First-principles data

r2SCAN (on a learned potential's structures, which DFT didn't relax again where its forces were small, with any size correction from that potential's own relaxations) gives La$_{3}$GaO$_{6}$ in Cmc2$_{1}$, #36 an interstitial Cu migration barrier along the lowest-energy path of 0.274 eV.
r2SCAN+U (on a learned potential's structures, which DFT didn't relax again where its forces were small, with any size correction from that potential's own relaxations) predicts that ZnFeCrO$_{4}$ in Imma, #74 has an interstitial Cu migration barrier along the lowest-energy path of 0.378 eV.